First-principles data

Within r²SCAN, Ti-substituted Si site at the tetragonal MoSi2(110)–β-Si3N4(0001) coincidence-lattice interface (Γ = 1/0.53 atoms/nm², 3:1 interface supercell, twisted by 29.9°, Si3N4 lattice strained 3.1% and 2.8%) (remark: not checked against measurements; an idealized interface, with no sites tried inside the Si3N4; may not be fully relaxed; the fracture surfaces are metastable) is found to have a free-surface segregation energy from a substitutional site in bulk MoSi2 (negative if bound) (solute on the MoSi2 fracture surface) of -1.20 eV.

Sb substituting for Si at the coincidence interface of tetragonal MoSi2(110) with N-terminated TiN(111) (Γ = 1/0.71 atoms/nm², 4:9 interface supercell, twisted by 0.1°, TiN lattice strained 0.9% and 0.6%) was studied in r²SCAN (remark: not checked against measurements; an idealized interface, with no sites tried inside the TiN; the fracture surfaces are metastable), where its free-surface segregation energy from a substitutional site in bulk MoSi2 (negative if bound) (solute on the TiN fracture surface) equals -1.74 eV.